{"formula": "amorphous Si oxynitride with 56% N", "xc": "r2SCAN", "remark": "a learned potential made the glass", "static dielectric constant": 6.70}
{"formula": "amorphous La55Zr45 oxide", "xc": "r2SCAN+rVV10", "remark": "a learned potential made the glass", "density [g/cm³]": 5.939, "Young's modulus [GPa]": 107, "mean coordination of the cations": 6.58, "mean bond length [Å]": 2.329, "formation energy [eV/atom]": -3.72}
{"formula": "amorphous Hf89Ba11 oxide", "xc": "r2SCAN+rVV10", "remark": "a learned potential made the glass", "density [g/cm³]": 8.736, "Young's modulus [GPa]": 129, "mean coordination of the cations": 6.44, "mean bond length [Å]": 2.196, "formation energy [eV/atom]": -3.70}
{"formula": "non-crystalline Al₃₀.₆Zr₆Sr₃.₆O₅₆.₂N₃.₆", "xc": "r2SCAN", "remark": "a learned potential made the glass", "static dielectric constant": 11.0}